Calculated properties

According to binary-encounter-Bethe (BEB) theory on G0W0 levels//ωB97X-D3(BJ), gaseous C6F6 (name: hexafluorobenzene) (remark: not checked against measurements) has a Maxwellian EII rate coefficient at kT_e = 2 eV of 1.8e-16 m³/s, a Maxwellian EII rate coefficient at kT_e = 3 eV of 1.6e-15 m³/s, a Maxwellian EII rate coefficient at kT_e = 5 eV of 1.2e-14 m³/s and a Maxwellian EII rate coefficient at kT_e = 10 eV of 7.7e-14 m³/s.
At the binary-encounter-Bethe (BEB) theory on G0W0 levels//ωB97X-D3(BJ) level, gaseous MoCp(OH)2 (name: (cyclopentadienyl)dihydroxomolybdenum) (remark: not checked against measurements; a ground state's spin is unsure) shows a Maxwellian EII rate coefficient at kT_e = 2 eV of 1.8e-15 m³/s, a Maxwellian EII rate coefficient at kT_e = 3 eV of 9e-15 m³/s, a Maxwellian EII rate coefficient at kT_e = 5 eV of 4.2e-14 m³/s and a Maxwellian EII rate coefficient at kT_e = 10 eV of 1.8e-13 m³/s.
According to binary-encounter-Bethe (BEB) theory on G0W0 levels//ωB97X-D3(BJ), gaseous BOCl2 (name: dichlorooxoboron) (remark: not checked against measurements) has a Maxwellian EII rate coefficient at kT_e = 2 eV of 9.2e-17 m³/s, a Maxwellian EII rate coefficient at kT_e = 3 eV of 1.1e-15 m³/s, a Maxwellian EII rate coefficient at kT_e = 5 eV of 9.2e-15 m³/s and a Maxwellian EII rate coefficient at kT_e = 10 eV of 5.6e-14 m³/s.
According to binary-encounter-Bethe (BEB) theory on G0W0 levels//ωB97X-D3(BJ), gaseous pyrrolidine (remark: not checked against measurements) has a Maxwellian EII rate coefficient at kT_e = 2 eV of 3e-16 m³/s, a Maxwellian EII rate coefficient at kT_e = 3 eV of 2.5e-15 m³/s, a Maxwellian EII rate coefficient at kT_e = 5 eV of 1.7e-14 m³/s and a Maxwellian EII rate coefficient at kT_e = 10 eV of 9.1e-14 m³/s.
At the binary-encounter-Bethe (BEB) theory on G0W0 levels//ωB97X-D3(BJ) level, gaseous InH2(OiPr) (name: dihydrido(isopropoxo)indium) (remark: not checked against measurements) shows a Maxwellian EII rate coefficient at kT_e = 2 eV of 3.5e-16 m³/s, a Maxwellian EII rate coefficient at kT_e = 3 eV of 3e-15 m³/s, a Maxwellian EII rate coefficient at kT_e = 5 eV of 2e-14 m³/s and a Maxwellian EII rate coefficient at kT_e = 10 eV of 1.1e-13 m³/s.
At the binary-encounter-Bethe (BEB) theory on G0W0 levels//ωB97X-D3(BJ) level, gaseous MoO2 (name: molybdenum dioxide) (remark: not checked against measurements) shows a Maxwellian EII rate coefficient at kT_e = 2 eV of 3e-16 m³/s, a Maxwellian EII rate coefficient at kT_e = 3 eV of 2.2e-15 m³/s, a Maxwellian EII rate coefficient at kT_e = 5 eV of 1.3e-14 m³/s and a Maxwellian EII rate coefficient at kT_e = 10 eV of 6.1e-14 m³/s.
According to binary-encounter-Bethe (BEB) theory on G0W0 levels//ωB97X-D3(BJ), gaseous NbOBr2 (name: dibromooxoniobium) (remark: not checked against measurements) has a Maxwellian EII rate coefficient at kT_e = 2 eV of 4e-16 m³/s, a Maxwellian EII rate coefficient at kT_e = 3 eV of 3.4e-15 m³/s, a Maxwellian EII rate coefficient at kT_e = 5 eV of 2.2e-14 m³/s and a Maxwellian EII rate coefficient at kT_e = 10 eV of 1.1e-13 m³/s.
According to binary-encounter-Bethe (BEB) theory on G0W0 levels//ωB97X-D3(BJ), gaseous SrMe2 (name: dimethylstrontium) (remark: not checked against measurements) has a Maxwellian EII rate coefficient at kT_e = 2 eV of 1.7e-15 m³/s, a Maxwellian EII rate coefficient at kT_e = 3 eV of 8.4e-15 m³/s, a Maxwellian EII rate coefficient at kT_e = 5 eV of 3.6e-14 m³/s and a Maxwellian EII rate coefficient at kT_e = 10 eV of 1.3e-13 m³/s.